Simulation summary

MACE-MPA-0+D3(BJ) (machine-learned potential) gives orthorhombic antiperovskite Sr$_{3}$SiO ([100]–[010] shear strain: +1.5%) a strain energy of 0.643 meV atom⁻¹ and a shear stress τ of 0.554 GPa.
PET-OMat-S (machine-learned potential) gives a sheet of TiSn2Se6 (+4% biaxial strain in its plane) a strain energy of 25.26 meV atom⁻¹ and a mean in-plane stress (σ$_{xx}$ + σ$_{yy}$)/2 (negative in compression) of 2.212 N/m.
rigid-ion Morse (force field) gives pseudobrookite-type aluminium titanate ((001) in-plane biaxial strain of +1.2%) (remark: doubtful: it relaxed to a cell whose proportions differ from the given one's by over 8%) a strain energy of 3.548 meV atom⁻¹ and a ⟨σ$_{∥}$⟩ (tension positive) of 4.575 GPa.
DFT (r2SCAN) gives InGa2B2Bi5 in R3m (+1.2% biaxial strain in the (0001) plane) (remark: doubtful) a strain energy of 2.178 meV atom⁻¹.
DFT (r2SCAN) predicts that Ni$_{3}$CuV$_{4}$ in Fmm2 ((001) in-plane biaxial strain of +1.5%) (remark: doubtful) has a strain energy of 5.858 meV atom⁻¹.
HSE06+D3 predicts that O1-NiO2 in P-3m1 (-1.6% uniaxial strain along [1-100]) has a strain energy of 3.030 meV atom⁻¹ and an applied uniaxial stress (σ > 0 for tension) of -5.964 GPa.
MACE-MPA-0 (machine-learned potential) predicts that ZrO2 in P42/nmc (+2.25% shear strain between [100] and [001]) has a strain energy of -0.069 meV atom⁻¹ and a shear stress τ of -0.072 GPa.
PET-OMAD-S (machine-learned potential) predicts that ZnAuAgSiS$_{4}$ in I$\bar{4}$ ((001) plane strained biaxially by +2%, remaining dimensions unchanged) has a strain energy of 7.316 meV atom⁻¹ and a ⟨σ$_{∥}$⟩ (tension positive) of 2.760 GPa.